At the DFT-r2SCAN level, a neutral Si monovacancy (V<sub>Si</sub>) (next to 3 W and 6 Zr) in ZrWSi (P31m) (27-atom host supercell) shows a near-Fermi-level density of states (DOS, window half-width ≈ 0.4 eV) of 0.705 states/eV per atom.